| Compound | Space group | Case | Functional | Remark | Result |
|---|---|---|---|---|---|
| monoclinic Y2C3N6 | C2/m | - | GGA-PBEsol | - | enthalpy of formation -0.88 eV atom⁻¹ |
| MnVRh2 | P4/mmm | 2 + 2 superlattice | GGA-PBEsol | not the ground state | enthalpy of formation -0.20 eV atom⁻¹ |
| orthorhombic Cr4CoNiB4 | Pmmm | (1,1) superlattice | GGA-PBEsol | - | enthalpy of formation -0.44 eV atom⁻¹ |
| hexagonal Ga2SeS | P6_3mc | - | r2SCAN+D3(BJ) | - | CBM effective mass 0.47 m_e |